Computed values

1. Co3Pt2Cu3 (Pmmm, No. 47), Ag at the Cu position (next to 6 Co, 2 Cu and 4 Pt), substituted fraction x = 1/12: DFT-r2SCAN lattice parameter a 3.750 Å, unit cell dimension b 3.798 Å, unit-cell parameter c 7.171 Å, average nearest-neighbor distance at the 12-coordinate dopant site 2.680 Å, atomic volume change ΔΩ/Ω0 1.547 %
2. KNaMoO2F4(100) surface (P4/nmm, No. 129), 12.0 Å slab: HISS (remark: doubtful: the cells may differ in a second way, such as a distortion that only some of them made, so their differences needn't come from the stated change) IP 8.9 eV
3. V6IrAu (Pm-3, No. 200), neutral Au-on-vanadium antisite defect, 32-atom simulation cell: DFT-r2SCAN D(E) averaged from about 0.4 eV below to about 0.4 eV above EF 0.976 states/eV per atom
4. TiVRhGa(110) surface (F-43m, No. 216), 6.5 Å slab: DFT-r2SCAN magnetic moment per atom 0.8 μB/atom